Within LDA (VWN), cubic Co<sub>4</sub>Cr<sub>3</sub>Mn<sub>5</sub>Ge<sub>4</sub> [P-43m] (remark: doubtful: it includes the strain energy of another functional's geometry) is found to have an energy of mixing ΔE<sub>mix</sub> (reference states: Cr<sub>2</sub>CoGe and Mn<sub>2</sub>CoGe, both in space group F-43m) of -26.03 meV per atom.